## a-SiO2 with a surface OH coverage of 4.1 per nm², reaction O-H* + SiMe2(C2H4CF3)(NMe2) → O-SiMe2(C2H4CF3)* + HNMe2 (SiMe2(C2H4CF3)(NMe2) = (dimethylamino)dimethyl(3,3,3-trifluoropropyl)silane), 1.45 nm² cell, gas at 10 Pa
transition-state theory on HSE06-D3(BJ)//r2SCAN+rVV10 results
remark: not checked against measurements; one patch of a glass that a learned potential made; the slab has a lower form
k_B T² d ln k_des/dT for the gaseous product at 250 °C: 0.37 eV
log10(k_des/s⁻¹) of the gaseous product at 250 °C: 12.3

## amorphous HfO2 with 6.7 OH per nm², reaction O-H* + SiMe2(NMe2)2 → O-SiMe2(NMe2)* + HNMe2 (SiMe2(NMe2)2 = bis(dimethylamino)dimethylsilane), 1.19 nm² cell, gas at 10 Pa
transition-state theory on optB88-vdW//r2SCAN+rVV10 results
remark: not checked against measurements; one patch of a glass that a learned potential made; other bonds change too
k_B T² d ln k_des/dT for the gaseous product at 250 °C: 0.54 eV
log10(k_des/s⁻¹) of the gaseous product at 250 °C: 11.5

## amorphous Si3N4, surface groups: 4.3 NH2/nm² + 4.3 NH/nm², reaction N-H* + TiBr4 → N-TiBr3* + HBr, 1.16 nm² cell, gas at 10 Pa
transition-state theory on r2SCAN+rVV10 results
remark: not checked against measurements; its edge-sharing tetrahedra may be unusually reactive; one patch of a glass that a learned potential made; the adsorbed by-product has given its proton to another atom; the slab has a lower form
k_B T² d ln k_des/dT for the gaseous product at 250 °C: 0.57 eV
base-10 logarithm of the Arrhenius A factor for release of the gaseous product from the surface, in s⁻¹, at 250 °C: 16.2
log10(k_des/s⁻¹) of the gaseous product at 250 °C: 10.7